Calculated properties

PET-OMAD-S (machine-learned potential) predicts that SrAsH (space group P2₁/m, no. 11) (-0.8% (010) biaxial strain) has a lowest zone-center optical phonon frequency (negative if imaginary) of 57.77 cm^-1.
r2SCAN meta-GGA predicts that Ir₂RhAl₃ (space group Cmmm, no. 65) has a lowest zone-center optical phonon frequency (negative if imaginary) of 112.1 cm^-1.
r2SCAN meta-GGA gives Sr₂TlTaO₆ (space group Fm-3m, no. 225) a lowest zone-center optical phonon frequency (negative if imaginary) of -191.6 cm^-1, a mean high-frequency relative permittivity of 4.472, a n_avg (long-wavelength limit, mean over directions) of 2.115 and a ne − no of 0.000.
r2SCAN meta-GGA predicts that Cs₂ScGaTe₄ (space group C2, no. 5) has a lowest zone-center optical phonon frequency (negative if imaginary) of 24.90 cm^-1, a mean high-frequency relative permittivity of 4.570 and a n_avg (long-wavelength limit, mean over directions) of 2.138.
HSE03 predicts that Pb₂VO₄ (space group I4/mmm, no. 139) (same cell size and shape as Ba₂VO₄) has a lowest zone-center optical phonon frequency (negative if imaginary) of -156.8 cm^-1.
MACE-MPA-0 (machine-learned potential) predicts that Y₆SnGeC₂ (space group Fm-3m, no. 225) has a lowest zone-center optical phonon frequency (negative if imaginary) of -29.67 cm^-1.
DFT (PBEsol) gives BaSrMgIn (space group F-43m, no. 216) a lowest zone-center optical phonon frequency (negative if imaginary) of 71.78 cm^-1.
MACE-MPA-0 (machine-learned potential) predicts that Ca₂Al₃ (space group Immm, no. 71) has a lowest zone-center optical phonon frequency (negative if imaginary) of 100.2 cm^-1.
MACE-MPA-0 (machine-learned potential) gives Zr₂AuC (space group R-3m, no. 166) a lowest zone-center optical phonon frequency (negative if imaginary) of 71.32 cm^-1.
SevenNet-l3i5 (machine-learned potential) gives CuAg₃In₂ (space group P2/m, no. 10) a lowest zone-center optical phonon frequency (negative if imaginary) of 44.25 cm^-1.
r2SCAN meta-GGA predicts that In3AlP2As2 (space group P3m1) (-4.5% uniaxial strain along [1-100]) has a lowest zone-center optical phonon frequency (negative if imaginary) of 36.93 cm^-1.
PET-OMat-S (machine-learned potential) gives VMg₃Se₄ (space group P-43m, no. 215) a lowest zone-center optical phonon frequency (negative if imaginary) of 70.46 cm^-1.
PET-MAD-S 1.6 (machine-learned potential) gives Pb₂CdS₂Se (space group P3m1, no. 156) a lowest zone-center optical phonon frequency (negative if imaginary) of 43.21 cm^-1.
BEEF-vdW predicts that ZnAl₂GeO₆ (space group P-3m1, no. 164) has a lowest zone-center optical phonon frequency (negative if imaginary) of 31.40 cm^-1.
PET-MAD-S 1.6+D3(BJ) (machine-learned potential) predicts that YHBrI (space group P6₃mc, no. 186) has a lowest zone-center optical phonon frequency (negative if imaginary) of 18.33 cm^-1.
HSE06+D3(BJ) predicts that HfZrSe₃Te (space group P3m1, no. 156) (uniaxial ε_[1-100] = -2.25%, ε⊥ = 0) has a lowest zone-center optical phonon frequency (negative if imaginary) of 30.59 cm^-1.
AM05 gives chalcopyrite AgTlSe₂ a lowest zone-center optical phonon frequency (negative if imaginary) of 26.37 cm^-1.
r2SCAN+rVV10 predicts that Zr₂SSeTe₂ (space group P3m1, no. 156) has a lowest zone-center optical phonon frequency (negative if imaginary) of 23.75 cm^-1.
r2SCAN meta-GGA predicts that KYSSe (space group R3m) has a lowest zone-center optical phonon frequency (negative if imaginary) of 105.1 cm^-1, a directionally averaged lattice thermal conductivity κL at 300 K of 4.386 W/m-K, a lattice contribution to the thermal conductivity normal to the c axis at 300 K of 5.502 W/m-K, a lattice thermal conductivity in the c direction at 300 K of 2.153 W/m-K and an average lattice thermal conductivity of the isotopically pure crystal at 300 K of 4.462 W/m-K.
DFT (PBEsol) gives Ni₃In (space group Pm-3m, no. 221) (uniaxial ε_[001] = +2.4%, ε⊥ = 0) a lowest zone-center optical phonon frequency (negative if imaginary) of 120.7 cm^-1.
DFT (PBEsol) predicts that Li2RaPbSe4 (space group I-42m) has a lowest zone-center optical phonon frequency (negative if imaginary) of 49.82 cm^-1.
r2SCAN meta-GGA predicts that Zr₃MnO (space group Pm-3m, no. 221) (-1% [110] uniaxial strain) has a lowest zone-center optical phonon frequency (negative if imaginary) of 142.4 cm^-1.
DFT (PBEsol) predicts that Zr₃SiO (space group Cmcm, no. 63) has a lowest zone-center optical phonon frequency (negative if imaginary) of 129.3 cm^-1.
DFT (PBEsol) gives BaSi2 (space group P4332) (+2% biaxial strain in the (111) plane) a lowest zone-center optical phonon frequency (negative if imaginary) of 51.85 cm^-1.